Relaxed structures from a DFT study of these cases:
- the Pt-O pair (Pt on Ni's site and O off-centre on a vacant Ni site) in NiSi (Pnma); MnP type structure, 96-site supercell
- Pt on Ni's site in NiSi (Pnma); MnP type structure, 96-site supercell
- O off-centre on a vacant Ni site in NiSi (Pnma); MnP type structure, 96-site supercell

They can include metastable forms, forms that only their symmetry keeps from distorting, and reference structures, such as a clean host or a free molecule. Many lattices were held, and may come from another functional. Learned potentials proposed many of the starting structures, and made any amorphous part.

A supercell with Pt in place of Ni and O in place of Ni (46 Ni, 1 O, 1 Pt and 48 Si atoms), relaxed in r2SCAN:
96
Lattice="0 0 -11.1399 0 -10.0301 -5.5699 -10.2255 0 -5.5699" pbc="T T T"
Ni -10.178 -9.179 -21.232
Si -9.301 -9.166 -19.027
Si -9.325 -5.848 -19.045
Ni -7.704 -7.481 -18.451
Ni -5.145 -7.513 -17.766
Si -6.773 -9.154 -17.182
Si -6.716 -5.827 -17.178
Si -8.585 -7.502 -16.265
Si -8.577 -4.196 -16.254
Si -3.458 -7.536 -16.246
Si -8.594 -0.824 -16.245
Ni -5.082 -9.155 -15.695
Ni -5.056 -5.891 -15.652
Ni -10.187 -5.849 -15.655
Ni -10.176 -2.515 -15.665
Ni -10.17 -9.184 -15.65
Ni -2.53 -9.213 -14.958
Ni -7.64 -9.144 -14.964
Ni -7.626 -5.871 -14.978
Ni -2.52 -5.865 -14.974
Ni -7.654 -2.521 -14.965
Si -5.998 -7.557 -14.358
Si -0.918 -7.53 -14.389
Si -6.036 -4.272 -14.344
Si -6.063 -0.744 -14.336
Si -9.353 -9.173 -13.458
Si -9.323 -5.861 -13.469
Si -9.301 -2.528 -13.451
Si -4.147 -9.34 -13.391
Si -4.201 -5.897 -13.435
Si -4.151 -2.498 -13.352
Ni -7.717 -7.513 -12.878
Ni -2.581 -7.514 -12.864
Ni -7.716 -4.227 -12.87
Ni -2.602 -4.209 -12.865
Ni -2.591 -0.821 -12.858
Ni -7.727 -0.825 -12.846
Ni -5.137 -7.657 -12.202
Ni -0.038 -7.508 -12.189
Ni -5.151 -4.205 -12.187
Ni -0.051 -4.191 -12.183
Ni -10.22 -0.832 -12.199
Ni -5.168 -0.813 -12.175
Si -6.786 -9.213 -11.592
Si -1.601 -9.172 -11.592
Si -6.724 -5.889 -11.601
Si -1.645 -5.856 -11.59
Si -6.767 -2.534 -11.637
Si -1.643 -2.515 -11.606
Si -8.572 -7.51 -10.686
Si -3.468 -7.533 -10.668
Si -8.589 -4.203 -10.687
Si -3.464 -4.18 -10.671
Si -8.593 -0.835 -10.653
Si -3.484 -0.828 -10.666
Ni -5.07 -9.172 -10.074
Ni -10.188 -5.858 -10.087
Ni -5.059 -5.851 -10.085
Ni -10.175 -2.513 -10.08
Ni -5.084 -2.54 -10.14
Ni -7.628 -9.167 -9.401
Ni -2.515 -9.199 -9.405
Ni -7.622 -5.841 -9.407
Ni -2.518 -5.843 -9.4
Ni -7.638 -2.556 -9.402
Ni -2.527 -2.49 -9.407
Si -6.22 -0.835 -9.056
Si -6.012 -7.497 -8.806
Si -0.922 -7.52 -8.814
Si -6.001 -4.162 -8.814
Si -0.909 -4.17 -8.824
Si -0.854 -0.834 -8.847
Si -4.193 -9.189 -7.885
Si -4.199 -5.819 -7.871
Si -9.347 -2.521 -7.888
Si -4.148 -2.386 -7.859
O -5.069 -0.851 -7.756
Ni -2.606 -7.512 -7.301
Ni -7.723 -4.211 -7.32
Ni -2.575 -4.18 -7.306
Ni -7.837 -0.815 -7.305
Ni -2.425 -0.83 -7.277
Ni -5.137 -4.079 -6.668
Ni -0.05 -7.514 -6.61
Ni -0.038 -4.189 -6.621
Si -6.866 -2.49 -6.087
Si -1.646 -9.183 -6.022
Si -1.637 -5.856 -6.038
Si -1.611 -2.515 -6.018
Si -3.465 -0.782 -5.215
Si -3.431 -4.206 -5.133
Pt -5.09 -2.47 -4.51
Ni -2.5 -2.503 -3.825
Si -0.93 -0.833 -3.263
Si -0.923 -4.184 -3.245
Ni -0.076 -0.832 -1.055

A supercell with Pt in place of Ni and O in place of Ni (46 Ni, 1 O, 1 Pt and 48 Si atoms), relaxed in r2SCAN:
96
Lattice="0 0 -11.1399 0 -10.0301 -5.5699 -10.2255 0 -5.5699" pbc="T T T"
Ni -10.201 -9.193 -21.215
Si -9.318 -9.202 -19.013
Si -9.323 -5.851 -19.035
Ni -7.722 -7.509 -18.433
Ni -5.16 -7.507 -17.765
Si -6.776 -9.154 -17.15
Si -6.783 -5.826 -17.15
Si -3.458 -7.519 -16.259
Si -8.583 -7.48 -16.22
Si -8.645 -4.065 -16.197
O -7.786 -2.508 -16.152
Si -8.645 -0.95 -16.197
Ni -10.174 -9.176 -15.656
Ni -5.076 -9.145 -15.668
Ni -5.064 -5.879 -15.667
Ni -10.201 -5.852 -15.645
Ni -7.635 -9.168 -14.975
Ni -2.51 -9.183 -14.971
Ni -2.502 -5.868 -14.966
Ni -7.658 -5.736 -14.985
Si -6.061 -7.495 -14.388
Si -0.907 -7.524 -14.381
Si -6.037 -4.231 -14.327
Si -6.037 -0.784 -14.327
Si -9.323 -9.194 -13.465
Si -4.193 -9.167 -13.485
Si -4.207 -5.858 -13.468
Si -9.224 -2.508 -13.537
Si -9.318 -5.843 -13.443
Si -4.142 -2.508 -13.341
Ni -7.722 -7.536 -12.863
Ni -2.593 -7.514 -12.872
Ni -2.592 -4.201 -12.871
Ni -2.592 -0.814 -12.871
Ni -7.727 -4.212 -12.834
Ni -7.727 -0.803 -12.834
Ni -5.16 -7.538 -12.195
Ni -0.034 -7.507 -12.186
Ni -5.171 -4.21 -12.162
Ni -0.029 -4.163 -12.189
Ni -5.171 -0.805 -12.162
Si -6.783 -9.219 -11.58
Si -1.615 -9.185 -11.615
Si -6.776 -5.891 -11.58
Si -1.638 -5.846 -11.597
Si -6.761 -2.508 -11.643
Si -1.688 -2.508 -11.627
Si -8.583 -7.565 -10.65
Si -3.458 -7.526 -10.689
Si -8.583 -4.189 -10.657
Si -3.485 -4.206 -10.665
Si -8.583 -0.826 -10.657
Si -3.485 -0.809 -10.665
Ni -5.064 -9.166 -10.097
Ni -10.174 -5.87 -10.086
Ni -5.076 -5.9 -10.098
Ni -10.168 -2.508 -10.081
Ni -5.083 -2.508 -10.096
Ni -0.129 -2.508 -10.045
Ni -7.658 -9.309 -9.415
Ni -2.502 -9.178 -9.396
Ni -7.635 -5.877 -9.406
Ni -2.51 -5.863 -9.401
Ni -7.617 -2.508 -9.424
Ni -2.563 -2.508 -9.419
Si -6.02 -4.211 -8.858
Si -6.02 -0.804 -8.858
Si -6.061 -7.55 -8.818
Si -0.907 -7.521 -8.811
Si -0.927 -4.185 -8.795
Si -0.927 -0.83 -8.795
Si -4.207 -9.187 -7.898
Si -4.193 -5.878 -7.915
Si -9.289 -2.508 -7.894
Si -4.201 -2.508 -7.899
Ni -7.705 -4.235 -7.361
Ni -7.705 -0.78 -7.361
Ni -2.593 -7.531 -7.302
Ni -2.602 -4.184 -7.309
Ni -2.602 -0.831 -7.309
Ni -0.034 -7.539 -6.617
Ni -5.144 -4.237 -6.644
Ni -0.028 -4.158 -6.62
Ni -0.028 -0.857 -6.62
Ni -5.144 -0.778 -6.644
Si -6.62 -2.508 -6.314
Si -1.638 -9.199 -6.027
Si -1.615 -5.86 -6.045
Si -1.622 -2.508 -6.043
Si -3.39 -4.236 -5.137
Si -3.39 -0.779 -5.137
Pt -4.997 -2.508 -4.481
Ni -2.436 -2.508 -3.823
Si -0.902 -4.19 -3.251
Si -0.902 -0.825 -3.251
Ni -0.029 -0.852 -1.049

A supercell with Pt in place of Ni and O in place of Ni (46 Ni, 1 O, 1 Pt and 48 Si atoms), relaxed in r2SCAN:
96
Lattice="0 0 -11.1399 0 -10.0301 -5.5699 -10.2255 0 -5.5699" pbc="T T T"
Ni -10.176 -9.202 -21.238
Si -9.307 -9.193 -19.032
Si -9.309 -5.857 -19.024
Ni -7.706 -7.504 -18.445
Ni -5.152 -7.538 -17.778
Si -6.766 -9.166 -17.173
Si -6.685 -5.858 -17.098
Si -8.612 -7.535 -16.273
Si -3.442 -7.499 -16.268
Si -8.614 -4.178 -16.276
Si -8.585 -0.831 -16.262
Ni -10.186 -9.205 -15.659
Ni -5.085 -9.067 -15.653
Ni -10.185 -2.5 -15.665
Ni -7.649 -9.193 -14.983
Ni -2.504 -9.191 -14.969
Ni -7.793 -5.858 -15.019
Ni -2.399 -5.863 -14.996
Ni -7.682 -2.5 -14.986
O -5.142 -5.876 -14.525
Si -0.88 -7.536 -14.393
Si -6.075 -7.407 -14.444
Si -6.112 -4.394 -14.389
Si -6.05 -0.804 -14.354
Si -9.317 -9.181 -13.463
Si -4.225 -9.162 -13.491
Si -9.315 -2.519 -13.457
Si -9.367 -5.856 -13.443
Si -4.176 -2.51 -13.36
Si -3.997 -5.858 -13.219
Ni -2.587 -7.572 -12.878
Ni -7.693 -7.503 -12.883
Ni -7.707 -4.213 -12.861
Ni -2.587 -4.143 -12.867
Ni -7.722 -0.839 -12.858
Ni -2.596 -0.833 -12.861
Ni -0.056 -7.528 -12.199
Ni -0.06 -4.176 -12.205
Ni -5.168 -0.812 -12.172
Ni -5.14 -7.562 -12.145
Ni -5.149 -4.167 -12.131
Si -6.76 -9.186 -11.601
Si -1.628 -9.213 -11.596
Si -6.74 -5.867 -11.587
Si -1.64 -5.856 -11.611
Si -6.761 -2.513 -11.611
Si -1.64 -2.485 -11.587
Si -8.579 -7.528 -10.68
Si -3.454 -7.55 -10.652
Si -8.581 -4.177 -10.667
Si -8.585 -0.836 -10.673
Si -3.498 -0.798 -10.656
Si -3.463 -4.16 -10.636
Ni -5.073 -9.198 -10.086
Ni -10.154 -5.854 -10.09
Ni -5.058 -5.866 -10.076
Ni -0.002 -5.855 -10.085
Ni -10.181 -2.503 -10.101
Ni -5.08 -2.488 -10.092
Ni -7.629 -9.205 -9.409
Ni -2.514 -9.227 -9.397
Ni -7.628 -5.858 -9.408
Ni -2.514 -5.856 -9.41
Ni -7.62 -2.495 -9.41
Ni -2.52 -2.47 -9.402
Si -6.022 -0.789 -8.853
Si -6.028 -7.527 -8.821
Si -0.928 -7.545 -8.823
Si -6.024 -4.182 -8.843
Si -0.924 -4.161 -8.828
Si -0.903 -0.829 -8.816
Si -4.207 -9.215 -7.904
Si -4.194 -5.866 -7.876
Si -9.305 -2.51 -7.899
Si -4.215 -2.483 -7.913
Ni -2.607 -7.541 -7.315
Ni -7.709 -4.224 -7.321
Ni -2.602 -4.17 -7.329
Ni -7.711 -0.803 -7.321
Ni -2.599 -0.821 -7.315
Ni -5.15 -4.193 -6.68
Ni -0.044 -7.534 -6.618
Ni -0.043 -4.174 -6.619
Ni -5.158 -0.807 -6.647
Ni -0.037 -0.844 -6.626
Si -1.624 -5.865 -6.055
Si -6.817 -2.524 -6.127
Si -1.652 -9.194 -6.021
Si -1.65 -2.504 -6.037
Si -3.392 -4.247 -5.162
Si -3.454 -0.826 -5.137
Pt -5.104 -2.641 -4.492
Ni -2.495 -2.501 -3.824
Si -0.889 -4.171 -3.256
Si -0.911 -0.845 -3.243
Ni -0.042 -0.831 -1.059

A supercell with Pt in place of Ni and O in place of Ni (46 Ni, 1 O, 1 Pt and 48 Si atoms), relaxed in r2SCAN:
96
Lattice="0 0 -11.1399 0 -10.0301 -5.5699 -10.2255 0 -5.5699" pbc="T T T"
Ni -10.169 -9.187 -21.219
Si -9.353 -9.172 -19.024
Si -9.326 -5.862 -19.043
Ni -7.718 -7.517 -18.447
Ni -5.137 -7.638 -17.77
Si -6.722 -5.885 -17.179
Si -6.785 -9.208 -17.149
Si -8.575 -7.522 -16.258
Si -8.588 -4.211 -16.265
Si -3.465 -7.544 -16.236
Si -8.586 -0.827 -16.239
Ni -10.181 -9.185 -15.666
Ni -10.189 -5.857 -15.656
Ni -5.056 -5.877 -15.659
Ni -10.167 -2.517 -15.651
Ni -5.069 -9.177 -15.645
Ni -7.618 -9.176 -14.965
Ni -2.518 -9.21 -14.971
Ni -7.632 -5.854 -14.979
Ni -2.516 -5.848 -14.971
Ni -7.679 -2.55 -14.962
Si -6.258 -0.783 -14.515
Si -6.011 -7.508 -14.372
Si -0.924 -7.521 -14.386
Si -6.04 -4.258 -14.321
Si -9.302 -9.17 -13.463
Si -4.196 -9.181 -13.462
Si -9.327 -5.852 -13.469
Si -4.197 -5.803 -13.433
Si -9.351 -2.523 -13.447
Si -4.119 -2.328 -13.302
O -5.053 -0.774 -13.268
Ni -7.705 -7.489 -12.881
Ni -2.606 -7.502 -12.873
Ni -7.735 -4.203 -12.86
Ni -2.582 -4.185 -12.859
Ni -7.837 -0.824 -12.843
Ni -2.422 -0.829 -12.823
Ni -5.147 -7.503 -12.196
Ni -0.052 -7.507 -12.18
Ni -0.04 -4.19 -12.192
Ni -5.141 -4.046 -12.189
Si -6.76 -9.167 -11.628
Si -1.637 -9.18 -11.618
Si -6.725 -5.832 -11.598
Si -1.647 -5.847 -11.595
Si -6.794 -2.485 -11.599
Si -1.609 -2.52 -11.58
Si -8.589 -7.497 -10.7
Si -3.463 -7.526 -10.682
Si -8.573 -4.191 -10.671
Si -3.469 -4.17 -10.658
Si -8.591 -0.832 -10.659
Si -3.532 -0.836 -10.74
Ni -5.082 -9.15 -10.128
Ni -5.059 -5.865 -10.085
Ni -10.188 -5.846 -10.085
Ni -10.177 -2.519 -10.094
Ni -5.075 -2.517 -10.081
Ni -2.524 -9.206 -9.403
Ni -7.646 -9.13 -9.403
Ni -7.622 -5.877 -9.404
Ni -2.517 -5.867 -9.402
Ni -7.617 -2.519 -9.404
Ni -2.519 -2.495 -9.408
Si -6.026 -0.83 -8.858
Si -5.996 -7.543 -8.793
Si -0.913 -7.534 -8.821
Si -6.014 -4.208 -8.823
Si -0.919 -4.182 -8.818
Si -0.922 -0.838 -8.836
Si -4.195 -5.901 -7.873
Si -9.295 -2.529 -7.892
Si -4.202 -2.515 -7.901
Si -4.137 -9.293 -7.844
Ni -2.578 -7.532 -7.293
Ni -7.71 -4.241 -7.326
Ni -2.6 -4.194 -7.31
Ni -7.714 -0.813 -7.316
Ni -2.593 -0.838 -7.312
Ni -5.142 -4.223 -6.656
Ni -5.159 -0.815 -6.668
Ni -0.041 -7.519 -6.62
Ni -0.047 -4.193 -6.611
Ni -10.219 -0.834 -6.631
Ni -0.069 -0.835 -6.624
Si -6.836 -2.533 -6.134
Si -1.615 -9.186 -6
Si -1.635 -5.864 -6.037
Si -1.643 -2.512 -6.034
Si -3.414 -4.213 -5.135
Si -3.445 -0.796 -5.144
Pt -5.108 -2.539 -4.531
Ni -2.507 -2.479 -3.812
Si -0.862 -0.835 -3.272
Si -0.92 -4.17 -3.249

A supercell with Pt in place of Ni and O in place of Ni (46 Ni, 1 O, 1 Pt and 48 Si atoms), relaxed in r2SCAN:
96
Lattice="0 0 -11.1399 0 -10.0301 -5.5699 -10.2255 0 -5.5699" pbc="T T T"
Ni -10.189 -9.151 -21.228
Si -9.331 -9.162 -18.992
Si -9.281 -5.82 -19.025
Ni -7.711 -7.502 -18.434
Ni -5.16 -7.513 -17.765
Si -6.769 -9.175 -17.164
Si -6.765 -5.806 -17.2
Si -8.573 -7.5 -16.255
Si -3.473 -7.528 -16.255
Si -8.546 -4.147 -16.268
Si -8.774 -0.843 -15.983
Ni -10.174 -9.181 -15.662
Ni -5.078 -9.204 -15.667
Ni -5.077 -5.862 -15.67
Ni -10.171 -5.833 -15.656
Ni -10.19 -2.563 -15.659
Ni -7.632 -9.178 -14.983
Ni -2.486 -9.187 -14.988
Ni -7.629 -5.852 -14.985
Ni -2.515 -5.85 -14.983
Ni -7.699 -2.546 -14.883
Si -6.034 -7.541 -14.4
Si -0.91 -7.498 -14.372
Si -6.066 -4.24 -14.349
Si -6.093 -0.755 -14.33
Si -9.338 -9.224 -13.475
Si -4.16 -9.159 -13.51
Si -9.285 -5.887 -13.452
Si -4.205 -5.851 -13.478
Si -9.336 -2.537 -13.403
Si -4.176 -2.516 -13.375
Ni -7.7 -7.648 -12.861
Ni -2.59 -7.5 -12.88
Ni -2.605 -4.2 -12.88
Ni -2.626 -0.831 -12.865
Ni -7.724 -4.215 -12.841
Ni -7.744 -0.82 -12.823
Ni -5.134 -7.521 -12.208
Ni -0.035 -7.475 -12.181
Ni -5.17 -4.209 -12.183
Ni -0.044 -4.187 -12.188
Ni -5.163 -0.822 -12.178
Si -6.715 -9.3 -11.641
Si -1.612 -9.161 -11.619
Si -6.767 -5.908 -11.617
Si -1.643 -5.84 -11.59
Si -6.765 -2.515 -11.617
Si -1.666 -2.526 -11.61
Si -8.562 -7.542 -10.696
Si -3.462 -7.531 -10.683
Si -8.575 -4.207 -10.669
Si -3.482 -4.187 -10.674
Si -3.479 -0.834 -10.656
Si -8.59 -0.835 -10.628
Ni -5.086 -9.188 -10.096
Ni -10.178 -5.867 -10.085
Ni -5.076 -5.878 -10.101
Ni -10.179 -2.521 -10.094
Ni -5.085 -2.492 -10.096
Ni -2.505 -9.184 -9.403
Ni -7.653 -9.143 -9.352
Ni -7.621 -5.863 -9.405
Ni -2.509 -5.86 -9.411
Ni -7.627 -2.521 -9.413
Ni -2.492 -2.518 -9.421
Si -6.025 -7.522 -8.808
Si -0.895 -7.518 -8.816
Si -6.02 -4.179 -8.845
Si -0.904 -4.207 -8.8
Si -6.097 -0.833 -8.76
Si -0.908 -0.839 -8.83
Si -4.202 -9.192 -7.894
Si -4.193 -5.87 -7.913
Si -9.358 -2.49 -7.91
Si -4.164 -2.523 -7.928
Ni -2.6 -7.524 -7.318
Ni -2.586 -4.193 -7.32
Ni -7.7 -4.052 -7.303
Ni -2.548 -0.833 -7.312
Ni -5.128 -4.225 -6.664
Ni -4.982 -0.79 -6.702
Ni -0.045 -7.526 -6.618
Ni -0.036 -4.226 -6.604
Ni -0.041 -0.833 -6.615
Si -6.699 -2.293 -6.35
O -7.643 -0.807 -6.154
Si -1.665 -9.186 -6.037
Si -1.638 -5.871 -6.036
Si -1.623 -2.53 -6.043
Si -3.434 -4.207 -5.146
Si -3.376 -0.799 -5.127
Pt -5.148 -2.474 -4.55
Ni -2.508 -2.517 -3.829
Si -0.92 -0.835 -3.253
Si -0.906 -4.187 -3.244
Ni -0.149 -0.841 -1.067

A supercell with Pt in place of Ni and O in place of Ni (46 Ni, 1 O, 1 Pt and 48 Si atoms), relaxed in r2SCAN:
96
Lattice="0 0 -11.1399 0 -10.0301 -5.5699 -10.2255 0 -5.5699" pbc="T T T"
Ni -10.174 -9.275 -21.218
Si -9.315 -9.19 -19.018
Si -9.336 -5.862 -19.042
Ni -7.721 -7.521 -18.433
Ni -5.15 -7.531 -17.765
Si -6.747 -5.864 -17.169
Si -6.778 -9.157 -17.133
Si -3.451 -7.539 -16.256
Si -8.549 -4.134 -16.315
Si -8.597 -7.486 -16.214
Ni -10.185 -9.163 -15.651
Ni -5.073 -9.156 -15.662
Ni -5.055 -5.893 -15.669
O -8.34 -2.508 -15.715
Ni -10.174 -5.77 -15.648
Ni -7.634 -9.176 -14.95
Ni -2.5 -9.206 -14.978
Ni -2.505 -5.877 -14.972
Ni -7.651 -5.759 -14.99
Si -0.903 -7.555 -14.397
Si -6.054 -7.5 -14.383
Si -6.073 -4.237 -14.345
Si -6.073 -0.778 -14.345
Si -9.336 -9.183 -13.472
Si -4.175 -9.15 -13.489
Si -4.211 -5.844 -13.477
Si -9.315 -5.855 -13.448
Si -4.176 -2.508 -13.371
Si -9.267 -2.508 -13.319
Ni -7.721 -7.524 -12.863
Ni -2.588 -7.501 -12.876
Ni -2.606 -4.198 -12.882
Ni -2.606 -0.818 -12.882
Ni -7.743 -4.23 -12.812
Ni -7.743 -0.785 -12.812
Ni -5.15 -7.514 -12.195
Ni -0.038 -7.502 -12.183
Ni -5.18 -4.202 -12.177
Ni -0.052 -4.177 -12.205
Ni -5.18 -0.813 -12.177
Si -6.747 -9.181 -11.599
Si -1.636 -9.165 -11.606
Si -6.778 -5.888 -11.563
Si -1.636 -5.833 -11.596
Si -6.777 -2.508 -11.638
Si -1.694 -2.508 -11.634
Si -3.451 -7.507 -10.686
Si -3.49 -4.19 -10.677
Si -3.49 -0.825 -10.677
Si -8.597 -7.559 -10.644
Si -8.591 -4.199 -10.635
Si -8.591 -0.816 -10.635
Ni -5.055 -9.153 -10.099
Ni -10.185 -5.882 -10.081
Ni -5.073 -5.889 -10.092
Ni -10.179 -2.508 -10.091
Ni -5.097 -2.508 -10.101
Ni -0.122 -2.508 -10.056
Ni -7.651 -9.286 -9.42
Ni -2.505 -9.168 -9.402
Ni -7.634 -5.869 -9.38
Ni -2.5 -5.839 -9.408
Ni -7.623 -2.508 -9.398
Ni -2.556 -2.508 -9.413
Si -6.054 -7.545 -8.813
Si -0.903 -7.49 -8.827
Si -6.015 -4.205 -8.846
Si -0.912 -4.164 -8.772
Si -0.912 -0.851 -8.772
Si -6.015 -0.81 -8.846
Si -4.211 -9.201 -7.907
Si -4.175 -5.895 -7.919
Si -9.327 -2.508 -7.9
Si -4.204 -2.508 -7.894
Ni -2.588 -7.544 -7.306
Ni -7.713 -4.209 -7.321
Ni -2.589 -4.18 -7.302
Ni -7.713 -0.806 -7.321
Ni -2.589 -0.835 -7.302
Ni -5.102 -4.272 -6.654
Ni -5.102 -0.743 -6.654
Ni -0.038 -7.543 -6.613
Ni -0.051 -4.213 -6.579
Ni -0.051 -0.802 -6.579
Si -6.543 -2.508 -6.433
Si -1.636 -9.212 -6.026
Si -1.636 -5.88 -6.036
Si -1.632 -2.508 -6.035
Si -8.549 -0.881 -5.175
Si -3.405 -4.227 -5.123
Si -3.405 -0.788 -5.123
Pt -5.128 -2.508 -4.528
Ni -2.493 -2.508 -3.825
Si -0.919 -4.191 -3.263
Si -0.919 -0.824 -3.263
Ni -0.052 -0.838 -1.066
